DFT results

When BST50 in No. 123 (strained +4.5% in shear between [110] and [001]) is calculated with PBEsol (remark: doubtful: the result may have an error that comes from the set-up or the analysis), the effective mass of electrons is 0.56 m_e. When ZnS (P63mc) is measured, the band gap is 3.91 eV (2H, 2 K, gap at Gamma). When wurtzite ZnS in P63mc is calculated with PBE0, the calculated bandgap is 4.0 eV. When In2Ga3Sb3N8 in No. 6 is calculated with r²SCAN, the mean Sb-site bond distance (CN = 4) is 2.334 Å. We ran EAM (force field) on W2Mo3 in C2/m (-1.5% uniaxial strain along [100]) and found that its average volume per atom is 16 Å³/atom. When TmAg2B2C in No. 139 is calculated with LAK, the D(E) averaged from about 0.2 eV below to about 0.2 eV above EF is 0.865 states/eV per atom, the degree of spin polarisation around EF is -78.47 % and the maximum local spin moment is 1.425 Bohr magnetons. We ran rVV10 on Ge2BiSbSe5 in No. 160 ((0001) in-plane biaxial strain of +0.5%) (remark: doubtful: the gap is so narrow that the bands may be crossed or inverted) and found that its calculated bandgap is 0.1 eV. We ran Stillinger-Weber (force field) on CdHg2Zn3Te6 in No. 8 (remark: without LO-TO splitting) and found that its highest phonon wavenumber at q = 0 (without LO–TO splitting) is 269 cm^-1. We ran PBE on MgSnP2 in No. 156 (remark: doubtful) and found that its isotropic shear modulus μ (Hill approximation) is 21.68 GPa, its Hill Young's modulus EH is 57.10 GPa, its elastic constant C11 is 88.10 GPa, its elastic constant C12 is 46.44 GPa, its elastic constant C13 is 27.17 GPa and its elastic constant C33 is 91.29 GPa. When LaBi2FeO6 in No. 146 (pressure: 15 GPa) is calculated with PBEsol, the net magnetic moment μ is 0.5 μ_B/atom. When HgCuTa2O6 in No. 155 is calculated with PBEsol, the density of states at the Fermi level is 0.158 states/eV per atom. We ran HSE06 on half-Heusler TiPtGe in F-43m (+1% biaxial strain in the (111) plane) and found that its calculated bandgap is 1.5 eV. We ran HSE06@PBE on BaPbN2C2S2Cl2 in No. 6 and found that its calculated bandgap is 3.8 eV. When Ta2VCN2 in No. 38 is calculated with LDA, the volumetric mass density is 11.72 g/cm3, the mean distance to the closest neighbouring atom is 1.982 Å, the a is 2.860 Å, the length of lattice vector b is 8.906 Å, the unit-cell edge length c is 5.037 Å and the mean V-site bond distance (CN = 3) is 1.905 Å. When ZrTiS4 in P4/nbm (started as Pban) is calculated with PBE0, the calculated bandgap is 1.9 eV. When zinc germanium nitride in No. 160 ((0001) in-plane biaxial strain of +1.6%) is calculated with PBEsol, the ε⊥ (normal to the (0001) plane) is -0.821 %. We ran PBEsol+SOC on a 2D sheet of SnGeSe2 (+1% equibiaxial in-plane strain) and found that its effective mass of electrons is 0.18 m_e.